Within r2SCAN meta-GGA, a near-interfacial N atom occupying one O site in a stack of SiO2 on the polar planes of 4H-SiC (0.9 Å into the amorphous SiO2 from interface 1, the Si face, (0001), of 4H-SiC against SiO2, at a site bonded to 2 Si) (remark: one site in one model; the same calculation in HSE06 missed its lab check) is found to have an E_t − E_v (0/-1), 4H-SiC of 0.70 eV.
the oxygen interstitial (O_i) in the vicinity of the Al2O3–4H-SiC(0001) interface (0.4 Å into the amorphous Al2O3 from interface 2, the C face, (000-1), of 4H-SiC against Al2O3, bonded to 3 Si at charge +2, bonded to 2 Al + 1 C at charge -2) was studied in r2SCAN meta-GGA (remark: one site in one model; a metastable level in HSE06; includes a wider rearrangement of the stack; the defect moves or rebonds away from this site; the same calculation in HSE06 missed its lab check), where its E_t − E_v (0/-2), 4H-SiC equals 0.22 eV.